Formula, System, Functional, Remark, ⁶⁹Ga quadrupole coupling constant [MHz], net unpaired spin inside the atomic Voronoi polyhedron [electrons]
wurtzite GaN, "Mn_Ga–Li_Ga pair, charge +1, spin 1/2, about Cs symmetry, nucleus: Ga with 4 N at 1.92 to 2.00 Å, 3.17 Å from the atom with the most spin, mean of 2 alike", r2SCAN on HSE06 geometries, the ground state is unsure; may not be the lowest state of this charge; may be spin-contaminated, 23.4, 0.012
β-Ga2O3, "Zr_Ga–Ca_Ga pair, charge +1, spin 1/2, on the Ga site with 6 O at a mean 2.00 Å and the Ga site with 6 O at a mean 2.00 Å, about C1 symmetry, nucleus: Ga with 6 O at 1.93 to 2.07 Å, 2.07 Å from the atom with the most spin", r2SCAN on HSE06 geometries, -, 12.6, -0.006